First-principles data

[DFT-r2SCAN] As2 Mg1 Sn1 (Pna21): hole eff. mass (directional harmonic avg.) = 0.253 mₑ
[DFT-PBEsol] Au1 O4 Sb1 (I-4) (remark: doubtful: two programs disagree under PBEsol): hole eff. mass (directional harmonic avg.) = 2.302 mₑ
[SG4] Al2 Cd1 Se1 Te3 (P1): hole eff. mass (directional harmonic avg.) = 0.311 mₑ, isotropic shear modulus μ (Hill approximation) = 16.90 GPa, modulus of elasticity (Hill average) = 42.75 GPa, Poisson's ratio (Voigt–Reuss–Hill average) = 0.265, speed of sound (longitudinal, polycrystalline) = 3.254 km/s
[WC] Bi1 F5 Pb1 (C2/c) (remark: doubtful): hole eff. mass (directional harmonic avg.) = 0.578 mₑ
[r²SCAN+D3(BJ)-ATM] Cd1 Mg2 O8 Ti2 Zn1 (Imm2): hole eff. mass (directional harmonic avg.) = 0.964 mₑ
[DFT-HSE06] In2CH2 (P-3m1) (remark: doubtful): hole eff. mass (directional harmonic avg.) = 0.295 mₑ
[DFT-r2SCAN] As4 In5 P1 (I-4m2) (remark: doubtful: the gap is so narrow that the bands may be inverted): hole eff. mass (directional harmonic avg.) = 0.051 mₑ
[HSE12] Au4 Ga3 Hf4 In1 (P-43m): hole eff. mass (directional harmonic avg.) = 0.463 mₑ, isotropic shear modulus μ (Hill approximation) = 64.16 GPa, modulus of elasticity (Hill average) = 166.0 GPa, highest zone-center phonon frequency of the computed cell = 194.8 1/cm, formation energy referenced to the F-43m phases of HfAuIn and HfAuGa = 9.698 meV atom⁻¹, Poisson's ratio (Voigt–Reuss–Hill average) = 0.293